- (CH3)3CN/Mo(111), 1.55 nm² cell: rev-vdW-DF2 work function (4.5 per nm²) 2.98 eV, mean Bader charge per adsorbate (4.5 per nm²) -0.91 e
- CH3C(ads) layer on ZrSi2(021) (Si-term., c < a < b), 0.92 nm² cell: rev-vdW-DF2 (remark: lies above a mixture of thinner and denser layers in rev-vdW-DF2) work function (7.6 per nm²) 3.75 eV, mean Bader charge per adsorbate (7.6 per nm²) -1.51 e
- Ir (Fm-3m), free-standing 2.32 nm thick (110) film, 17 atomic layers: PBEsol on rescaled r²SCAN geometries (remark: this method missed its lab check on elements' work functions) work function 5.01 eV
- adlayer of SiCl on Si-terminated TiSi2(111) in the C54 phase, 1.36 nm² cell: rev-vdW-DF2 (remark: the surface itself rearranges) work function (10.3 per nm²) 5.51 eV, mean Bader charge per adsorbate (10.3 per nm²) -0.13 e
- bare Cu(110) following iodine adsorption, 8.4 × 10¹⁴ cm⁻² I added, 0.72 nm² cell: rev-vdW-DF2//r²SCAN+rVV10 (remark: a rebuilt layer, which a real surface needn't reach; r2SCAN+rVV10 missed its lab check on level shifts) work function 5.22 eV, change in work function from the unmodified surface 0.49 eV
- Co(0001), with a full layer of H in fcc hollows, 0.84 nm² cell: r²SCAN+rVV10 work function 4.83 eV
- Al (Fm-3m), freestanding 0.76-nm-diameter nanowire oriented along the [110] direction, 8 atoms per repeat: RPBE on rescaled r²SCAN geometries (remark: this method missed its lab check on elements' work functions) work function 4.19 eV
- lone potassium adatom on suspended monolayer graphene with a single C vacancy whose 3 bordering atoms are all nitrogen substitutionals, where it lands, in a periodic sheet of 71 atoms: r²SCAN+rVV10 work function (on the atom's side) 3.27 eV
- layer of Me-amd* on Ru(10-15), 1.69 nm² cell, Me-amd: N,N'-dimethylacetamidinate: rev-vdW-DF2 work function (0.6 per nm²) 4.16 eV, mean Bader charge per adsorbate (0.6 per nm²) -0.31 e, work function (1.2 per nm²) 3.67 eV, mean Bader charge per adsorbate (1.2 per nm²) -0.35 e, work function (1.8 per nm²) 3.34 eV, mean Bader charge per adsorbate (1.8 per nm²) -0.40 e
- IrAl (Pm-3m), substrate-free layer, 1.05 nm thick, parallel to the (100) plane, 7 atomic layers, both faces Al-terminated: PBEsol on rescaled r²SCAN geometries (remark: this method missed its lab check on elements' work functions) work function 4.34 eV
- RuAl (Pm-3m), freestanding 0.96-nm-diameter nanowire oriented along the [111] direction, 28 atoms per repeat, as Al14Ru14: r²SCAN (remark: this method missed its lab check on elements' work functions; magnetic here, unlike the bulk, perhaps spuriously) work function 4.52 eV
- IrSi (Pnma), free-standing 0.47 nm diameter [010] nanowire, 4 atoms per repeat, as Ir2Si2: r²SCAN (remark: this method missed its lab check on elements' work functions; may not be converged in k-points) work function 4.06 eV
- initially bare TiN(100), after adsorbing 16.8 Br per nm², 0.71 nm² cell: RPBE//r²SCAN+rVV10 (remark: a rebuilt layer, which a real surface needn't reach; the slab may be too thin) work function 5.04 eV, change in work function from the unmodified surface 2.41 eV
- adlayer of Cp on Ni/Si-terminated NiSi(010) (axes b < a < c), 1.73 nm² cell: rev-vdW-DF2 work function (4.0 per nm²) 3.91 eV, mean Bader charge per adsorbate (4.0 per nm²) -1.10 e
- PtSi (Pnma), freestanding 0.76-nm-diameter nanowire oriented along the [001] direction, 18 atoms per repeat, as Pt9Si9: r²SCAN (remark: this method missed its lab check on elements' work functions; partly reconstructed from the ideal cut; counted from a Fermi level inside its gap) work function 4.69 eV
- SiH/Ni(111), 0.85 nm² cell: rev-vdW-DF2 work function (1.2 per nm²) 5.06 eV, mean Bader charge per adsorbate (1.2 per nm²) 0.57 e, work function (4.7 per nm²) 4.55 eV, mean Bader charge per adsorbate (4.7 per nm²) 0.53 e, work function (7.1 per nm²) 4.35 eV, mean Bader charge per adsorbate (7.1 per nm²) 0.50 e